Simulation summary

PBEsol gives K2AgRhH6 in P-3m1 (on the lattice of Rb2AgRhH6) (remark: without LO-TO splitting) a highest-frequency Γ mode without LO–TO splitting of 1820 cm⁻¹.
HISS+SOC gives Zn2Hg4Se3S3 in P1 a calculated minimum direct energy gap of 1.269 eV.
LDA gives RhCoP in P4/nmm a formation enthalpy of -0.75 eV per atom.
HISS+SOC predicts that CuNiAgIn2 in Cm has a calculated bandgap of 0.00 eV.
HSE06 gives Al3NAs2 in I-4m2 (+1.5% uniaxial strain along [110]) a calculated bandgap of 1.04 eV.
DSH predicts that BeZnTe2 in P-4m2 (-0.75% uniaxial strain along [001]) has a calculated bandgap of 2.86 eV.
PET-OMat-S (machine-learned potential) predicts that CoPtGe in F-43m has a volume of 15.2 Å³ per atom.
PET-OMat-S (machine-learned potential) gives Nb2IrPt5 in I4/mmm (-1% uniaxial strain along [100]) a strain energy Es of 1.328 meV per atom and a σ (uniaxial, tension positive) of -2.769 GPa.
PET-OMAD-S (machine-learned potential) predicts that ordered Sn0.25Si0.75 in P-3m1 (+4.5% uniaxial strain along [0001]) has a volume of 23.9 Å³ per atom.
PBEsol predicts that HfSn2GeO8 in Cmm2 has a volume of 11.6 Å³ per atom.
LDA gives CaAgCuSi2 in I-4m2 (at 6 GPa) a density of states within about 0.2 eV of the Fermi energy of 0.256 states/eV per atom.
HSE06 predicts that Pb3S2Se in C2/c (-2.4% biaxial strain in the (001) plane, other dimensions held) has a calculated bandgap of 0.48 eV.
DD-r²SCANH gives perovskite KTaO3 a calculated bandgap of 4.20 eV. Measurements on KTaO3 (Pm-3m) find a band gap of 3.5 eV (perovskite, approximate).
GAM predicts that ZrNb2N3 in P-6m2 has a density of states within about 0.4 eV of the Fermi energy of 0.327 states/eV per atom.
r2SCAN gives Ti3WIn2 in P4/mmm a volume of 18.0 Å³ per atom.
HSE06 predicts that NiRh2Ga3 in P4/mmm (on the lattice of IrRh2Ga3) has a calculated bandgap of 0.00 eV.
PBEsol gives In3PAsN in Imm2 a volume of 22.4 Å³ per atom.
PBEsol predicts that Ga2GeTe in I-42d has a volume of 26.3 Å³ per atom.
PBEsol predicts that Ni3InSi2 in P6/mmm has a resistivity–mean free path product in the basal plane of 23.01 10⁻¹⁶ Ω m², a c-axis resistivity–mean free path product of 8.434 10⁻¹⁶ Ω m², an isotropic Poisson ratio (VRH) of 0.286, a longitudinal sound speed in the polycrystalline material of 6.236 km/s, a transverse elastic wave velocity in the polycrystal of 3.414 km/s and a Debye temperature from elastic constants of 473.8 K.
r²SCAN+rVV10 predicts that In2SnSi3O11 in P1 has a volume of 13.9 Å³ per atom.
r²SCAN+D3(BJ) gives ordered TlGaSe1.5Te0.5 in R3m (+0.8% biaxial strain in the (0001) plane) a lattice parameter along the a axis of 4.052 angstrom, a cell parameter along the c axis of 49.53 angstrom, a crystallographic density Dx of 6.455 g cm⁻³, an average nearest-neighbor distance of 2.611 angstrom, a distance from thallium to the closest atom in its first coordination shell of 2.700 angstrom and a longest Tl–neighbour distance in the first coordination sphere of 2.833 angstrom.
PBEsol predicts that Pb4SnS4Se in R-3m (+1% biaxial strain in the (0001) plane) has a volume of 26.0 Å³ per atom.
SevenNet-0 (machine-learned potential) gives BeCd2Te3 in Cc a volume of 31.1 Å³ per atom.
PBEsol gives LaMgZn2 in Amm2 a calculated bandgap of 0.00 eV. In the lab, LaMgZn2 (phase not stated) shows a band gap of 0 eV (a metal, no gap).
rVV10 predicts that PtTi2S3Se3 in P3m1 has a formation enthalpy of -0.96 eV per atom.
PBEsol predicts that ordered In0.2Ga0.8Sb in I-4m2 has a K0 of 49 GPa.
HSE06 gives Ba2AlSbO6 in Fm-3m an isotropic Poisson ratio (VRH) of 0.247, a longitudinal sound speed in the polycrystalline material of 6.623 km/s, a transverse elastic wave velocity in the polycrystal of 3.841 km/s and a Debye temperature from elastic constants of 546.0 K.
PBEsol gives TiIrBi in F-43m (on the lattice of TiCoBi) a calculated minimum direct energy gap of 1.832 eV.
HSE06 predicts that NaCuHgSnSSe3 in P1 has a volume of 26.7 Å³ per atom.
PBEsol predicts that ZrSe in P4/nmm has a wavenumber of the lowest-lying optical phonon at the Brillouin zone centre (negative if imaginary) of 67.57 cm⁻¹.
HISS+SOC gives Ag2ZnCl4 in I-42m a volume of 29.1 Å³ per atom.
PBEsol gives Sc2Fe2Al in Immm (remark: without LO-TO splitting) a highest-frequency Γ mode without LO–TO splitting of 362 cm⁻¹.